DFT results

Al4CoY2Ge2 (I4/mmm, tetragonal) by SevenNet-0 (machine-learned potential) → lowest zone-center optical phonon frequency (negative if imaginary) 61.92 cm⁻¹
Sn5Si3C4Ge4 (Cm) by mBEEF (remark: doubtful: it includes the strain energy of another functional's geometry) → energy relative to the composition-weighted average of Si2CGe and Sn2CGe in their Pmc21 forms -32.81 meV per atom
FeRuTaSc (F-43m, cubic), (110) surface plane, 4.4-Å-thick slab by r2SCAN-L → density of states N(E) averaged over approximately EF ± 0.2 eV 1.141 states/eV per atom
VKCl6 (F-43m, cubic), (110) surface plane, 13.6-Å-thick slab by HISS → calculated bandgap energy 2.46 eV
CoFe2Mn2 (Cm, monoclinic) by MACE-MPA-0 (machine-learned potential) → volume per atom 10.7 Å3/atom
Sn3SiO8 (C222, orthorhombic) by HSE06 → calculated bandgap energy 3.51 eV
Ni3CoY2Si2Ge2 (I2_12_12_1, orthorhombic) by r2SCAN → mean nearest-neighbour (NN) distance of silicon for a coordination number of 4 2.319 Å
NiPt4Co (P4/mmm, tetragonal), (110) surface plane, 5.7-Å-thick slab by PET-OMat-S (machine-learned potential) → E_surf 2.16 J m-2
AgIr3Sr2Ge4 (C222, orthorhombic), neutral vacancy on the Ir sublattice (VIr) (4-fold site), 30-atom supercell, elemental reference states by MS-B86bl (remark: doubtful: it includes the strain energy of another functional's geometry) → E_f 0.47 eV
PdTi5Sb2 (I4/mcm, tetragonal), (101) surface plane, 11.5-Å-thick slab by HSE06 (remark: doubtful: it includes the strain energy of another functional's geometry) → E_surf 1.57 J m-2
ZnZrHf2P (Cmc2_1, orthorhombic) by PET-OMAD-S (machine-learned potential) → ΔHf -0.64 eV atom⁻¹
Zn12Sb5As3O24 (P1, triclinic) by SevenNet-0+D3(BJ) (machine-learned potential) → bulk elastic modulus 22 GPa
PdIrNb2 (P4/mmm, tetragonal), (110) surface plane, 7.9-Å-thick slab by rev-vdW-DF2 (remark: doubtful: it includes the strain energy of another functional's geometry) → E_surf 2.59 J m-2
NbFeCo4 (F-43m) by PBEsol → density of states N(E) averaged over approximately EF ± 0.4 eV 1.281 states/eV per atom, spin polarization P close to the Fermi level -54.34 %, largest single-site spin moment (m_max) 2.596 μB
hexagonal WSi2 (P6222), As substituting for W, 1 in 9 by HSE06 → substitution energy 4.76 eV
Bi2Li3Na2Cs (P3m1, trigonal) by B1WC (remark: doubtful: it includes the strain energy of another functional's geometry) → energy relative to the composition-weighted average of CsNa5Bi2 and CsLi5Bi2 in their P3m1 forms 30.05 meV per atom
Al7P4Sb2As (P1) by r2SCAN (remark: doubtful) → effective mass of electrons 0.32 m_e
LiFePb2O6 (C2/c), (010) surface, 7.9 Å film by r2SCAN (remark: not the ground state) → WF 5.22 eV
CaRhAl5 (P4/mmm), Na substituting for Ca, 1 in 4 by rVV10+SOC (remark: doubtful: it includes the strain energy of another functional's geometry) → substitution energy 1.52 eV
In2Se5 (C2/m) by HSE06+D3(BJ) → calculated bandgap energy 1.57 eV
Zn4SSe3 (P-43m), Cl substituting for S, 1 in 4 by PBEsol → substitution energy 1.46 eV
Sc4PSe2S (P2/m, monoclinic) by r2SCAN+rVV10 → density of states N(E) averaged over approximately EF ± 0.4 eV 0.444 states/eV per atom
WNb3CN3 (P3m1, trigonal), (11-20) surface plane, 7.3-Å-thick slab by HSE06 → density of states N(E) averaged over approximately EF ± 0.2 eV 0.382 states/eV per atom
Mo6SrPS7 (R-3, rhombohedral), distant dopant pair by LDA (remark: doubtful: it includes the strain energy of another functional's geometry) → pair interaction energy (negative = attractive) -0.150 eV